hexagonal Sc₅Si₃ (0001) deposited on trigonal La₂O₃ (0001) was studied in r2SCAN+rVV10, where its minimum distance across the interface d_min equals 2.02 Å and its interface dipole potential step ΔV equals 1.41 eV.
cubic Sc₃InN (100) deposited on cubic RuAl (100) was studied in r2SCAN+rVV10, where its work of separation (WoS) equals 4.35 J/m², its minimum distance across the interface d_min equals 2.30 Å and its V_CPD equals -1.00 eV.
Within r2SCAN+rVV10 with HSE06 band edges, P4/mmm FePd(001) on P41212 SiO2(100) (remark: this method failed a lab check: a barrier's change between two metals on one substrate) is found to have an n-type SBH of 2.93 eV and a p-type SBH of 4.62 eV.
Within r2SCAN+rVV10, Bi (0001) on a fluorite-type CeO₂ (111) substrate (remark: this method failed a lab check: a work of adhesion's change between two substrates) is found to have an interfacial cleavage energy of 0.39 J/m² and a work of adhesion Wad (at most 2γ_metal) of 0.39 J/m².
Within r2SCAN+rVV10, Pm-3m ZrIr3(111) on Pnna BiNbO4(010) (remark: this method failed a lab check: work of separation) is found to have a work of separation (WoS) of 1.49 J/m².
InAs₁₋ₓPₓ (x = 0.875)/In₀.₈₇₅Ga₀.₁₂₅As₀.₆₈₇₅P₀.₃₁₂₅, coherently strained to (001)-oriented InP was studied in HSE06+SOC, where its conduction band offset of In₀.₈₇₅Ga₀.₁₂₅As₀.₆₈₇₅P₀.₃₁₂₅ with respect to InAs₀.₁₂₅P₀.₈₇₅ equals -0.256 eV, its valence band offset of InAs₀.₁₂₅P₀.₈₇₅ with respect to In₀.₈₇₅Ga₀.₁₂₅As₀.₆₈₇₅P₀.₃₁₂₅ equals -0.310 eV, its calculated energy gap of InAs₀.₁₂₅P₀.₈₇₅ equals 1.234 eV and its calculated energy gap of In₀.₈₇₅Ga₀.₁₂₅As₀.₆₈₇₅P₀.₃₁₂₅ equals 0.668 eV.
Within r2SCAN+rVV10, tetragonal CuAl₂ (110) deposited on α-Li₂O (111) (remark: this method failed a lab check: work of separation) is found to have a work of separation (WoS) of 0.90 J/m².
Within r2SCAN+rVV10 with HSE06 band edges, the tetragonal Cu₂WS₄ (001)/cubic LaN (100) interface is found to have a valence band offset of Cu₂WS₄ with respect to LaN of -1.65 eV and a conduction band offset of Cu₂WS₄ with respect to LaN of 0.01 eV.
monoclinic ScAl₃N₄ (010) [wurtzite (11-20)] covered by rhombohedral Bi₄Se₃ (0001) was studied in r2SCAN+rVV10 with HSE06 band edges (remark: this method failed a lab check: a barrier's change between two metals on one substrate), where its n-type SBH equals 3.57 eV and its p-type SBH equals 1.47 eV.
cubic BaZrO₃ (100) deposited on hexagonal MoSe₂ (0001) was studied in r2SCAN+rVV10, where its work of separation (WoS) equals 0.52 J/m², its minimum distance across the interface d_min equals 3.04 Å and its interface dipole potential step ΔV equals 0.03 eV.
orthorhombic Cs₂P₃ (111) deposited on orthorhombic GeS (100) was studied in r2SCAN+rVV10, where its work of separation (WoS) equals 0.38 J/m², its minimum distance across the interface d_min equals 2.54 Å and its interface dipole potential step ΔV equals -1.62 eV.
Within r2SCAN+rVV10 with HSE06 band edges, the SnSe (010) (Cmcm)/tetragonal MgF₂ (100) interface is found to have a valence band offset of SnSe with respect to MgF₂ of 6.94 eV and a conduction band offset of SnSe with respect to MgF₂ of -2.21 eV.
crystalline W3ScN4 on amorphous HfO2 with 4.5 O/nm² between them was studied in r²SCAN (remark: a learned potential made the glass), where its vacuum work function of the separated metal slab equals 5.492 eV.
Fe (110) on a fluorite-type BaF₂ (111) substrate was studied in r2SCAN+rVV10 (remark: this method failed a lab check: a work of adhesion's change between two substrates), where its interfacial cleavage energy equals 0.62 J/m², its work of adhesion Wad (at most 2γ_metal) equals 0.62 J/m² and its Young contact angle θY equals 141 degrees.
cubic ZnTe (110) deposited on chalcopyrite AgAlTe₂ (110), coincidence cell 2 was studied in r2SCAN+rVV10, where its interfacial separation energy per unit area equals 0.17 J/m², its closest atomic contact across the interface equals 2.63 Å and its interfacial dipole shift equals -0.22 eV.
Within r2SCAN with HSE06 band edges, a CuS₂/4H-SiC (0001̄) Schottky junction (remark: this method failed its lab check) is found to have an n-type SBH of 1.35 eV and a p-type SBH of 1.79 eV.
Nb₃La on a-HfO₂ was studied in r²SCAN (remark: a learned potential made the glass; this method failed a lab check: effective work function on HfO₂), where its Φm,eff equals 3.377 eV.
the CdPSe₃/MoSi₂N₄ vdW heterojunction was studied in r2SCAN+rVV10 with HSE06 band edges (remark: this method failed a lab check: barrier for holes), where its valence band offset of MoSi₂N₄ with respect to CdPSe₃ equals 0.230 eV.
Within r²SCAN, ZrGa2 on ZnO(000-1) is found to have a γ_int of -2.06 J/m².
P4mm PbTiO3(210) on I4/mcm Ba3TiS5(001) was studied in r2SCAN+rVV10, where its work of separation (WoS) equals 1.39 J/m², its minimum distance across the interface d_min equals 2.24 Å and its interface dipole potential step ΔV equals 0.97 eV.
PdW on amorphous Al2O3 was studied in r2SCAN with HSE06 band edges (remark: a learned potential made the glass; doubtful), where its p-type SBH equals 3.82 eV.
ZnSe₁₋ₓTeₓ (x = 0.5625)/CdS₁₋ₓTeₓ (x = 0.0625), coherently strained to (001)-oriented InP was studied in HSE06+SOC, where its conduction band offset of CdS₀.₉₃₇₅Te₀.₀₆₂₅ with respect to ZnSe₀.₄₃₇₅Te₀.₅₆₂₅ equals -0.954 eV, its valence band offset of ZnSe₀.₄₃₇₅Te₀.₅₆₂₅ with respect to CdS₀.₉₃₇₅Te₀.₀₆₂₅ equals 0.851 eV, its calculated energy gap of ZnSe₀.₄₃₇₅Te₀.₅₆₂₅ equals 1.893 eV and its calculated energy gap of CdS₀.₉₃₇₅Te₀.₀₆₂₅ equals 1.790 eV.
Within r2SCAN+rVV10, P42/mnm TaO2(100) on Pnma Ca2SiO4(010) (remark: this method failed a lab check: work of separation) is found to have a work of separation (WoS) of 1.87 J/m².
crystalline Ta on a-Al₂O₃, with 4.5 interfacial O atoms per nm² was studied in r2SCAN with HSE06 band edges (remark: a learned potential made the glass; doubtful), where its p-type SBH equals 4.296 eV.